Calculated properties

Calculations on CrRh2O6 in P42/mnm with r²SCAN yield a mean net atomic charge of Cr from Bader analysis of 2.07 e, a mean net atomic charge of Rh from Bader analysis of 1.71 e and a mean net atomic charge of O from Bader analysis of -0.91 e.
Calculations on CsGeIBr2 in P4/mmm with r2SCAN+rVV10 yield a conduction-band effective mass of 0.11 m0.
With HSE, we obtain for Ca2PuZrN4 in P2/m a computed E_g of 1.5 eV.
With r²SCAN, we obtain for NbNiSn in F-43m a CIE 1976 lightness of 82, a CIELAB a* (+ red, − green) of -7, a color parameter b* of 2 and a chroma (C*_ab) of 8.
With r²SCAN, we obtain for rhombohedral Ca2YSbO6 in No. 148 a B/G of 1.85, a longitudinal sound velocity v_L of 7.14 km s⁻¹, a v_t of 4.01 km s⁻¹, a v_m of 4.46 km s⁻¹, a Debye temperature (Θ_D) of 559 K and a minimum lattice thermal conductivity κ_min of 1.5 W/(m·K).
With r²SCAN, we obtain for orthorhombic Sc6MnGa5 in No. 71 a magnetic polarization J of 0.12 T and a spin polarisation at the Fermi level of -26 %.
Calculations on tetragonal Cs4HfS4 in No. 121 with r2SCAN+rVV10 yield an energy separation between the two highest valence bands of 0.00 eV.
Experiment gives AlSb (zincblende, F-43m) a smallest direct gap of 2.3 eV (0 K, at zone centre). With r2SCAN+rVV10, we obtain for wurtzite AlSb in P63mc a computed smallest same-k valence-to-conduction gap with SOC of 1.19 eV.
Calculations on tetragonal BaPd2As2 in No. 139 with r²SCAN yield a λ at the reflectance dip of 470 nm and a R_min at the reflectivity dip of 34 %.
With r²SCAN, we obtain for hexagonal Mg4Pt2GaSi in No. 187 an interband imaginary permittivity ε″ at 3 eV of 12 and an interband imaginary permittivity ε″ at 5 eV of 7.7.
Calculations on triclinic Au5Zn5Al in No. 2 with r²SCAN yield a ħω_p of 5.83 eV, an RMS Fermi velocity of 9.47 ×10⁵ m/s, a ρ·λ of 14.5 ×10⁻¹⁶ Ω m², a minimum plasma frequency of 4.99 eV, a maximum Drude plasma frequency of 6.55 eV and a resistivity × MFP along the best axis of 12.0 ×10⁻¹⁶ Ω m².
Calculations on RbRe2O2F9 in P2/c with r2SCAN+rVV10 yield a magnetic polarization J of 0.058 T.
With r2SCAN+U, we obtain for monoclinic Ba6Y3Cu6Co3O22 in No. 10 a 5d-projected local density of states at the Fermi level per eV per barium atom of 0.020, a 4d-projected local density of states at the Fermi level per eV per yttrium atom of 0.002, a 3d-projected local density of states at the Fermi level per eV per copper atom of 0.036, a 3d-projected local density of states at the Fermi level per eV per cobalt atom of 0.40 and a 2p-projected local density of states at the Fermi level per eV per oxygen atom of 0.092.
With r²SCAN, we obtain for monoclinic Ca2Ru2Si2C in No. 12 a R(450 nm) of 46 %, a R(550 nm) of 42 %, a R(633 nm) of 43 % and a R(650 nm) of 43 %.
With r2SCAN+rVV10, we obtain for RbCaPSe4 in P21/m a Rb 4p PDOS per atom integrated over occupied states of 6.0, a DOS-weighted average of E − E_VBM over occupied Rb 4p states of -10.54 eV, a P 3p PDOS per atom integrated over occupied states of 3.0, a Se 4p PDOS per atom integrated over occupied states of 4.8 and a DOS-weighted average of E − E_VBM over occupied Se 4p states of -1.88 eV.
With r²SCAN, we obtain for tetragonal Co2NiSi in No. 119 a R(450 nm) of 58 %, a R(550 nm) of 63 %, a R(633 nm) of 60 % and a R(650 nm) of 59 %.